{"formula": "sublimation Ga3(NMe2)3H6(s) → Ga3(NMe2)3H6(g)", "case": "molecular crystal, space group P21/c, 4 formula units per primitive cell", "xc": "r2SCAN-D4//rev-vdW-DF2", "remark": "the same calculation in rev-vdW-DF2 missed its lab check on differences between like compounds", "static energy of sublimation ΔE_sub, phonons and molecular vibrations excluded [kJ/mol]": 89.1, "Δ_subH at 298 K [kJ/mol]": 85.5, "D4 term of the sublimation energy excluding zero-point and thermal effects [kJ/mol]": 57.3}
{"formula": "solid Al(CH2SiMe3)3 (CH2SiMe3 has SMILES C[Si](C)(C)[CH2-])", "case": "molecular crystal, space group P-1, 2 formula units per primitive cell, hypothetical packing copied from the In analogue", "xc": "r2SCAN-D4//rev-vdW-DF2", "remark": "the same calculation in rev-vdW-DF2 missed its lab check on differences between like compounds", "static energy of sublimation ΔE_sub, phonons and molecular vibrations excluded [kJ/mol]": 114.8, "sublimation enthalpy at 298 K from the static energy with a −2RT correction [kJ/mol]": 109.9, "D4 term of the sublimation energy excluding zero-point and thermal effects [kJ/mol]": 79.5}
{"formula": "solid Ru(C5Me5)(S2CNMe2)(CO)", "case": "molecular crystal, space group P-1, 4 formula units per primitive cell", "xc": "PBE0-D4//rev-vdW-DF2", "remark": "the same calculation in rev-vdW-DF2 missed its lab check on differences between like compounds", "static energy of sublimation ΔE_sub, phonons and molecular vibrations excluded [kJ/mol]": 118.9, "sublimation enthalpy at 298 K from the static energy with a −2RT correction [kJ/mol]": 113.9, "D4 term of the sublimation energy excluding zero-point and thermal effects [kJ/mol]": 120.6}
{"formula": "sublimation Al2(C7H10F6NO2)2(Me)4(s) → Al2(C7H10F6NO2)2(Me)4(g) (C7H10F6NO2 has SMILES COCCNCC([O-])(C(F)(F)F)C(F)(F)F)", "case": "molecular crystal, space group P21/c, 2 formula units per primitive cell, hypothetical packing copied from the In analogue", "xc": "rev-vdW-DF2", "remark": "this method missed its lab check on differences between like compounds; this functional's sublimation energies depend on the pseudopotentials", "static energy of sublimation ΔE_sub, phonons and molecular vibrations excluded [kJ/mol]": 157.7, "Δ_subH at 298 K [kJ/mol]": 153.0, "energy required to separate the crystal into isolated molecules frozen at their crystal geometry [kJ/mol]": 172.7, "monomer relaxation energy E(optimized) − E(crystal geometry) [kJ/mol]": -15.0}
{"formula": "sublimation Al2(mmp)2Cl4(s) → Al2(mmp)2Cl4(g)", "case": "molecular crystal, space group P21/c, 2 formula units per primitive cell, hypothetical packing copied from the Ga analogue", "xc": "PBE0-D4//rev-vdW-DF2", "remark": "the same calculation in rev-vdW-DF2 missed its lab check on differences between like compounds", "static energy of sublimation ΔE_sub, phonons and molecular vibrations excluded [kJ/mol]": 134.5, "sublimation enthalpy at 298 K from the static energy with a −2RT correction [kJ/mol]": 129.5, "D4 term of the sublimation energy excluding zero-point and thermal effects [kJ/mol]": 120.8}
{"formula": "solid Fe(C8H14NO)2 (C8H14NO has SMILES CC([O-])=CC(C)=NC(C)C)", "case": "molecular crystal, space group Iba2, 4 formula units per primitive cell", "xc": "r2SCAN-D4//rev-vdW-DF2", "remark": "the same calculation in rev-vdW-DF2 missed its lab check on differences between like compounds", "static energy of sublimation ΔE_sub, phonons and molecular vibrations excluded [kJ/mol]": 129.2, "sublimation enthalpy at 298 K from the static energy with a −2RT correction [kJ/mol]": 124.3, "D4 term of the sublimation energy excluding zero-point and thermal effects [kJ/mol]": 79.5}
{"formula": "solid Ir(C5Me5)(allyl)(C2F5) (C2F5 has SMILES F[C-](F)C(F)(F)F)", "case": "molecular crystal, space group P-1, 4 formula units per primitive cell", "xc": "r2SCAN+rVV10//rev-vdW-DF2", "remark": "the same calculation in rev-vdW-DF2 missed its lab check on differences between like compounds", "static energy of sublimation ΔE_sub, phonons and molecular vibrations excluded [kJ/mol]": 131.2, "sublimation enthalpy at 298 K from the static energy with a −2RT correction [kJ/mol]": 126.3}
{"formula": "solid Ga(C8H20N3)H2 (C8H20N3 has SMILES CN(C)CC[N-]CCN(C)C)", "case": "molecular crystal, space group Pbcn, 4 formula units per primitive cell", "xc": "r2SCAN-D4//rev-vdW-DF2", "remark": "the same calculation in rev-vdW-DF2 missed its lab check on differences between like compounds", "static energy of sublimation ΔE_sub, phonons and molecular vibrations excluded [kJ/mol]": 82.2, "sublimation enthalpy at 298 K from the static energy with a −2RT correction [kJ/mol]": 77.3, "D4 term of the sublimation energy excluding zero-point and thermal effects [kJ/mol]": 51.2}
{"formula": "solid Nb(NtBu)(NMe2)3", "case": "molecular crystal, space group R-3, 2 formula units per primitive cell, an ordered model of a disordered crystal", "xc": "rev-vdW-DF2", "remark": "this method missed its lab check on differences between like compounds; this functional's sublimation energies depend on the pseudopotentials", "static energy of sublimation ΔE_sub, phonons and molecular vibrations excluded [kJ/mol]": 101.1, "Δ_subH at 298 K [kJ/mol]": 96.8, "energy required to separate the crystal into isolated molecules frozen at their crystal geometry [kJ/mol]": 102.3, "monomer relaxation energy E(optimized) − E(crystal geometry) [kJ/mol]": -1.2}
{"formula": "sublimation 2 In(C4H7)3(s) → In2C24H42(g) (C4H7 has SMILES C=C([CH2-])C)", "case": "chain structure, space group P21/c, 4 formula units per primitive cell", "xc": "r2SCAN-D4//rev-vdW-DF2", "remark": "the same calculation in rev-vdW-DF2 missed its lab check on differences between like compounds", "static energy of sublimation ΔE_sub, phonons and molecular vibrations excluded [kJ/mol]": 187.6, "sublimation enthalpy at 298 K from the static energy with a −2RT correction [kJ/mol]": 182.7}
{"formula": "solid Zr(C5H4tBu)2Cl2", "case": "molecular crystal, space group P21, 2 formula units per primitive cell, hypothetical packing copied from the Ti analogue", "xc": "rev-vdW-DF2", "remark": "this method missed its lab check on differences between like compounds; this functional's sublimation energies depend on the pseudopotentials", "static energy of sublimation ΔE_sub, phonons and molecular vibrations excluded [kJ/mol]": 142.8, "sublimation enthalpy at 298 K from the static energy with a −2RT correction [kJ/mol]": 137.9, "energy required to separate the crystal into isolated molecules frozen at their crystal geometry [kJ/mol]": 147.9, "monomer relaxation energy E(optimized) − E(crystal geometry) [kJ/mol]": -5.1}
{"formula": "sublimation 1/2 Zr2(dmap)2(OiPr)6(s) → ZrC14H33NO4(g)", "case": "molecular crystal, space group P-1, 2 formula units per primitive cell, an ordered model of a disordered crystal", "xc": "rev-vdW-DF2", "remark": "this method missed its lab check on differences between like compounds; this functional's sublimation energies depend on the pseudopotentials", "static energy of sublimation ΔE_sub, phonons and molecular vibrations excluded [kJ/mol]": 165.2, "sublimation enthalpy at 298 K from the static energy with a −2RT correction [kJ/mol]": 160.2}